Computed values

CdZnSeTe (space group P3m1), -1.5% biaxial strain in the (0001) plane | Stillinger-Weber (force field) | ΔE vs. the undeformed cell 3.959 meV/atom | mean in-plane stress σ∥ (positive = tensile) -1.573 GPa